First-principles data

Q: What does r²SCAN give for Dy on an InGaP₂(110) substrate?
A: The interface energy is -4.87 J/m².

Q: What does r²SCAN give for Nb on an AlSb(001) substrate?
A: The interface energy is 0.601 J/m².

Q: What does r²SCAN give for Ti on an AlP(001) substrate?
A: The interface energy is -0.716 J/m².

Task: estimate the r²SCAN result for Gd on an In₂AsP(001) substrate.
Answer: interface energy -3.75 J/m²

Q: What does r²SCAN give for Zr5Si3 on BeTe(001)?
A: The interface energy is 0.655 J/m².

Q: What does r²SCAN give for PtGe on a Si(110) substrate?
A: The interface energy is 0.143 J/m².

Task: estimate the r²SCAN result for V on a ZnSe(001) substrate.
Answer: interface energy 0.515 J/m²

Task: estimate the r²SCAN result for ZrC on a CdSe(101̄0) substrate.
Answer: interface energy 0.777 J/m²

Task: estimate the r²SCAN result for W on a Ga₂AsSb(001) substrate.
Answer: interface energy 1.84 J/m²

Task: estimate the r²SCAN result for TiAl on a GaAs(001) substrate.
Answer: interface energy 0.581 J/m²

Task: estimate the r²SCAN result for Re on an InP(001) substrate.
Answer: interface energy 0.857 J/m²

Q: What does r²SCAN give for Al on a GaP(001) substrate?
A: The interface energy is 0.339 J/m².